First-principles data

- Fe5Ag2Pt2Ni (Pmm2): PET-OMat-S (machine-learned potential) (remark: doubtful: the cell and its end members may not have kept one structure) energy of mixing from Fe5Pt4Ni and Fe5Ag4Ni in the Pmmm structure -13.7 meV/atom